[HSE] scheelite-type potassium pertechnetate in I41/a, tetragonal, H_i: (+/0) charge transition level above the VBM = 3.14 eV, donor ionization energy (+/0) = 1.63 eV
[DD-RSH-CAM] LaYZn2As2O2 in P4mm, tetragonal, V_O (remark: further charges may be stable): (2+/+) charge transition level above the VBM = 0.52 eV, (2+/+) charge transition level below the CBM = 1.26 eV, (+/0) charge transition level above the VBM = 1.35 eV, donor ionization energy (+/0) = 0.43 eV
[r²SCAN with HSE06 band edges] BaGeTeO6 in P-6c2, hexagonal, V_O (remark: further charges may be stable): (2+/+) charge transition level above the VBM = 2.16 eV, (2+/+) charge transition level below the CBM = 2.79 eV, (+/0) charge transition level above the VBM = 2.33 eV, donor ionization energy (+/0) = 2.62 eV
[r²SCAN with HSE06 band edges] Cu2CdSnSe3S in Cm, monoclinic, F_Se, Wyckoff site 4b, x = 0.14, y = 0.25, z = 0.77: (+/0) charge transition level above the VBM = 0.73 eV, donor ionization energy (+/0) = 0.01 eV
[r²SCAN] hafnium orthosilicate in I41/amd, tetragonal, N_O–F_O pair (remark: the host may rearrange around F_O–N_O(-2)): (0/2−) charge transition level above the VBM = 5.08 eV
[r²SCAN with HSE06 band edges] Zr2N2Se in P63/mmc, hexagonal, H_i (remark: further charges may be stable): (+/−) charge transition level above the VBM = 1.07 eV, (+/−) charge transition level below the CBM = 0.09 eV
[r²SCAN with HSE06 band edges] YWN3 in P21/m, monoclinic, Mn_W (remark: further charges may be stable): (+/0) charge transition level above the VBM = 0.48 eV, donor ionization energy (+/0) = 1.91 eV, acceptor ionization energy (0/−) = 1.10 eV, (0/−) charge transition level below the CBM = 1.28 eV, (−/2−) charge transition level above the VBM = 1.63 eV, (−/2−) charge transition level below the CBM = 0.76 eV
[r²SCAN with HSE06 band edges] Ba2YHO3 in P4/nmm, tetragonal, V_H: (+/0) charge transition level above the VBM = 3.21 eV, donor ionization energy (+/0) = 1.38 eV, acceptor ionization energy (0/−) = 3.98 eV, (0/−) charge transition level below the CBM = 0.61 eV
[DD-RSH-CAM] SrS2 in I4/mcm, As on S's site: (+/0) charge transition level above the VBM = 0.16 eV, donor ionization energy (+/0) = 2.84 eV, acceptor ionization energy (0/−) = 1.19 eV, (0/−) charge transition level below the CBM = 1.81 eV
[r²SCAN+rVV10 with HSE06 band edges] GaAl3Sb4 in P-43m, Mg on Ga's site: acceptor ionization energy (0/−) = 0.04 eV, (0/−) charge transition level below the CBM = 1.08 eV
[PBE0] corundum (aluminium oxide), O_i–Ga_Al pair: (+/0) charge transition level above the VBM = 1.73 eV, (0/2−) charge transition level above the VBM = 4.55 eV
[r²SCAN with HSE06 band edges] CuGaSeS in I212121, orthorhombic, Fe_Cu: (+/0) charge transition level above the VBM = 1.03 eV, donor ionization energy (+/0) = 0.71 eV